We ran DFT-PBEsol on the neutral nitrogen vacancy (site 3 of 3) in rhombohedral Hf₂Zr₂N₃ (R3m, No. 160) (relative to the pure elements, supercell of 28 atoms) and found that its formation enthalpy is 3.49 eV. When a neutral germanium-on-silicon antisite defect (site 3 of 3) in monoclinic Si₅C₃Ge₂ (Cm, No. 8) (relative to the pure elements, supercell of 30 atoms) is calculated with vdW-DF-C09 (remark: doubtful: it includes the strain energy of another functional's geometry), the formation enthalpy is 0.80 eV.